Task: estimate the HSE06 result for the MgYAlGe2 (11-20) surface (space group P3m1) (8.5-Å-thick slab) (remark: doubtful: it includes the strain energy of another functional's geometry).
Answer: surface energy 1.0 J/m2